{"compound": "bare W(110)", "system": "W atom (in C4O4W; bonded to 4 C, and to 2 W of the surface) of the adsorbed product of the step W(CO)5* → W(CO)4* + CO* (earlier: W(CO)6 dissociates at its bond to CO), coverage 0.88 per nm²", "method": "r2SCAN+rVV10", "remark": "the product may have lower forms", "minimum bond distance r_min(W–C) [Å]": 2.04, "largest bond length d(W–C) [Å]": 2.11, "shortest bond length W-W (to the surface) [Å]": 2.60, "longest bond length W-W (to the surface) [Å]": 2.69, "perpendicular height above the outermost heavy atom of the adsorbate-free substrate [Å]": 2.0}